{"formula": "Al(CH3)3 adsorbed on CH3-precovered Ru(10-15) with 7.4 CH3 per nm²", "case": "1.35 nm² cell", "xc": "optB88-vdW//rev-vdW-DF2", "remark": "the same calculation in rev-vdW-DF2 missed its lab check on clean surfaces; a bond is so stretched that an adsorbate may be little more than its pieces; the layer rearranges into a higher form than its reference, and a lower one may exist; an adsorbed state may be short-lived; it may split as it lands", "change in adsorption energy from the clean surface (positive if weaker) [eV]": 1.64}
{"formula": "ferroelectric t-PbTiO3(001) (P4mm) between (001)-oriented gold plates with no voltage across them", "case": "17 cation planes thick, ending in TiO2, fcc Au strained to fit the film, abrupt single-domain model", "xc": "LDA on r²SCAN+rVV10 geometries", "remark": "not checked against measurements; the electrode is strained by up to 5.7%; sensitive to the k-mesh; a band edge is near the Fermi level in r2SCAN+rVV10, so carriers may spill into the film", "out-of-plane electric field in the film (negative if it opposes the polarization) [MV/cm]": -2.5}